Simulation summary

At the r²SCAN level, MgRhSn₂ [Cmcm] shows a density ρ of 7.44 g/cm³, an energy of cohesion of 3.82 eV per atom and a density of states at the Fermi energy of 0.316 per eV per atom. According to r²SCAN, Y₃GaN₂ [P6₃/mmc] has a density ρ of 5.59 g/cm³, an E_hull (compound itself excluded from the hull) of 117 meV/atom, an energy of cohesion of 5.57 eV per atom and a density of states at the Fermi energy of 0.33 per eV per atom. According to r²SCAN, DyZrSn [P4/nmm] has a density ρ of 7.88 g/cm³, an E_hull (compound itself excluded from the hull) of -12 meV/atom and a density of states at the Fermi energy of 0.65 per eV per atom. At the r²SCAN level, SmMn₆Sn₆ [P6/mmm] shows a density ρ of 7.63 g/cm³, an E_hull (compound itself excluded from the hull) of 7 meV/atom and a density of states at the Fermi energy of 0.55 per eV per atom.